Simulation summary

formula  system  method  remark  result
amorphous Ga-Zn-O with Ga:Zn = 1:2  Zn atom (neighbours O at 1.92, 1.92 and 2.05 Å; H at 1.63 Å; nearest metal Zn at 2.60 Å; 1.63 Å from the defect) at an O vacancy with one H 3.9 Å away (charge -1; as H on metal; the missing O was bonded to 4 Zn; the metals nearest to the vacant site are Zn at 1.6 Å, Zn at 1.8 Å, Zn at 1.9 Å, Zn at 2.1 Å and Zn at 2.9 Å)  HSE06 ΔSCF on r2SCAN geometries  not checked against measurements; a learned potential made the glass; it may ionize in a larger cell; metals trap two of the electrons, and in HSE06 such forms are almost never as stable as charge +1; without the cell's charged background, about 0.2 eV higher per unit of positive charge  core-level Zn 2p binding-energy shift (relative to its element's mean in the defect-free film) -0.17 eV
amorphous In-Zn-O with In:Zn = 1:3  Zn atom (with a share of the trapped electrons; neighbours O at 1.91, 1.99 and 1.99 Å; nearest metal In at 2.62 Å; 4.74 Å from the defect) at interstitial H (charge -1; as a hydroxyl; nearest metals Zn at 2.3 Å, Zn at 2.5 Å, Zn at 2.7 Å, In at 2.7 Å and In at 2.7 Å)  LAK ΔSCF on r2SCAN geometries  not checked against measurements; a learned potential made the glass; it may ionize in a larger cell; metals trap two of the electrons, and in HSE06 such forms are almost never as stable as charge +1; without the cell's charged background, about 0.2 eV higher per unit of positive charge  core-level Zn 2p binding-energy shift (relative to its element's mean in the defect-free film) -0.06 eV
amorphous Ga-Zn-O with Ga:Zn = 1:5  Zn atom (neighbours O at 1.94, 1.98 and 2.03 Å; H at 1.68 Å; nearest metal Zn at 2.90 Å; 1.68 Å from the defect) at an O vacancy holding two H (charge 0; as two H on metals; the missing O was bonded to 4 Zn; nearest metals Zn at 2.0 Å, Zn at 2.1 Å, Zn at 2.4 Å, Zn at 2.8 Å and Zn at 2.9 Å)  r2SCAN ΔSCF  not checked against measurements; a learned potential made the glass; includes a lasting rearrangement of the glass  core-level Zn 2p binding-energy shift (relative to its element's mean in the defect-free film) 0.66 eV
a-InGaZnO (In:Ga:Zn = 3:2:1)  Zn atom (neighbours O at 1.98, 2.01, 2.04, 2.12 and 2.22 Å; nearest metal In at 3.06 Å), non-defective cell, melt-quench realization 6  HSE06 ΔSCF on r2SCAN geometries  not checked against measurements; a learned potential made the glass  core-level Zn 2p binding-energy shift (relative to its element's mean in the defect-free film) -0.47 eV
a-InGaZnO (In:Ga:Zn = 1:1:4)  Zn atom (neighbours O at 1.92, 1.93, 1.97 and 1.99 Å; nearest metal Zn at 2.90 Å; 2.46 Å from the defect) at interstitial H (charge +1; as a hydroxyl; nearest metals Zn at 2.4 Å, Zn at 2.5 Å, Zn at 2.5 Å, Zn at 2.7 Å and In at 3.2 Å)  LAK ΔSCF on r2SCAN geometries  not checked against measurements; a learned potential made the glass; without the cell's charged background, about 0.2 eV higher per unit of positive charge  core-level Zn 2p binding-energy shift (relative to its element's mean in the defect-free film) 0.08 eV
amorphous In-Zn-O with In:Zn = 1:2  Zn atom (neighbours O at 2.06, 2.08, 2.10 and 2.12 Å; H at 1.72 Å; nearest metal Zn at 2.93 Å; 1.72 Å from the defect) at an O vacancy with one H 2.9 Å away (charge -1; as H on metal; the missing O was bonded to 4 Zn; the metals nearest to the vacant site are Zn at 1.5 Å, Zn at 1.6 Å, Zn at 1.8 Å, Zn at 2.3 Å and Zn at 3.2 Å)  LAK ΔSCF on r2SCAN geometries  not checked against measurements; a learned potential made the glass; it may ionize in a larger cell; metals trap two of the electrons, and in HSE06 such forms are almost never as stable as charge +1; without the cell's charged background, about 0.2 eV higher per unit of positive charge  core-level Zn 2p binding-energy shift (relative to its element's mean in the defect-free film) -0.36 eV
a-InGaZnO (In:Ga:Zn = 5:1:6)  Zn atom (neighbours O at 1.84, 1.87 and 1.93 Å; nearest metal Zn at 3.01 Å; 2.29 Å from the defect) at an O vacancy (charge +2; the missing O was bonded to 4 Zn; nearest metals Zn at 2.0 Å, Zn at 2.1 Å, Zn at 2.1 Å, Zn at 2.3 Å and Ga at 3.3 Å)  HSE06 ΔSCF on r2SCAN geometries  not checked against measurements; a learned potential made the glass; without the cell's charged background, about 0.2 eV higher per unit of positive charge  core-level Zn 2p binding-energy shift (relative to its element's mean in the defect-free film) 1.04 eV
non-crystalline Al$_{2}$O$_{3}$ layer over a non-crystalline InGaZn$_{4}$O$_{7}$ underlayer  Zn atom (bonded to 4 O at 1.98 to 2.22 Å; 2.5 Å from the defect's centre; 1.2 Å into the amorphous Al2O3 from the interface) at N on O's site with added H (charge +5; spin moment 1 μB; 1.1 Å into the amorphous InGaZn4O7 from the interface) in a stack  HSE06 ΔSCF  atoms' shifts narrowly missed their lab check; one small model of the interface; the mean of any spin-split line; includes a wider rearrangement of the stack; atoms move off their sites; includes this model's interface dipole  core-level Zn 2p binding-energy shift (relative to the mean line inside the amorphous InGaZn4O7 without the defect) 2.12 eV
amorphous In-Ga-Zn oxide (In:Ga:Zn = 2:1:1)  Zn atom (neighbours O at 1.94, 2.05, 2.16 and 2.19 Å; H at 1.66 Å; nearest metal In at 3.09 Å; 1.66 Å from the defect) at an O vacancy holding one H (charge -1; as H on metal; the missing O was bonded to 1 In, 1 Ga and 1 Zn; nearest metals Ga at 1.5 Å, In at 1.8 Å, Zn at 2.1 Å, In at 3.6 Å and In at 3.6 Å)  r2SCAN ΔSCF  not checked against measurements; a learned potential made the glass; it may ionize in a larger cell; metals trap two of the electrons, and in HSE06 such forms are almost never as stable as charge +1; without the cell's charged background, about 0.2 eV higher per unit of positive charge  core-level Zn 2p binding-energy shift (relative to its element's mean in the defect-free film) -0.17 eV
amorphous Ga-Zn-O with Ga:Zn = 1:1  Zn atom (with a share of the trapped electrons; neighbours O at 1.93 and 2.16 Å; nearest metal Zn at 2.41 Å; 1.53 Å from the defect) at an O vacancy with one H 2.2 Å away (charge -1; as H on metal; the missing O was bonded to 1 Ga and 3 Zn; the metals nearest to the vacant site are Zn at 1.5 Å, Zn at 1.9 Å, Zn at 2.1 Å, Ga at 2.3 Å and Ga at 3.4 Å)  HSE06 ΔSCF on r2SCAN geometries  not checked against measurements; a learned potential made the glass; the structure isn't a minimum in HSE06; metals trap two of the electrons; without the cell's charged background, about 0.2 eV higher per unit of positive charge  core-level Zn 2p binding-energy shift (relative to its element's mean in the defect-free film) -0.07 eV